Calculated properties

With HSE06 ΔSCF on r²SCAN+rVV10 geometries, we obtain for an I atom (in I3Ti; bonded to Ti, and to 2 Zr of the surface) of reacted TiI4 (split into I3Ti (on O and Zr) and I (on Zr)) on bare (-111) surface of monoclinic ZrO2 (adsorbed at a surface density of 0.75 × 10¹⁴ per cm²) (remark: not checked against measurements; other products may be lower) a core-level I 3d5/2 binding-energy shift (relative to I bonded to Ti in gaseous titanium tetraiodide) of -1.58 eV.